First-principles data

| formula | symmetry | case | method | remark | magnetic moment [μ_B/atom] |
|---|---|---|---|---|---|
| orthorhombic CuO3Si | Pmma | -1.5% strain applied along the [010] axis | r2SCAN+rVV10 | not the ground state | 0.2 |